Calculated properties

compound & case & method & remark & oxygen-17 quadrupolar coupling C_Q [MHz] \\
\hline
amorphous oxide with a metal composition of In:Ga:Zn = 1:1:4 & O atom (bonded to 1 In, 1 Ga and 1 Zn; 2.96 Å from the defect) at an O vacancy holding one H (charge -1; as H on metal; the missing O was bonded to 1 Ga and 3 Zn; nearest metals Ga at 1.7 Å, Zn at 2.0 Å, Zn at 2.5 Å, Zn at 2.6 Å and Zn at 3.3 Å) & LAK on r2SCAN geometries & such values missed their lab check; a learned potential made the glass; it may ionize in a larger cell; metals trap two of the electrons, and in HSE06 such forms are almost never as stable as charge +1; includes a lasting rearrangement of the glass & 4.65 \\
In-Ga-O in the amorphous phase (In:Ga at. ratio 1:1) & O atom (bonded to 3 In; 3.30 Å from the defect) at interstitial H (charge -1; as H on metal; nearest metals In at 1.7 Å, In at 2.0 Å, Ga at 3.2 Å, Ga at 3.5 Å and In at 3.5 Å) & HSE06 on r2SCAN geometries & such values missed their lab check; a learned potential made the glass; usually not the lowest form at this charge; includes a lasting rearrangement of the glass & 4.48 \\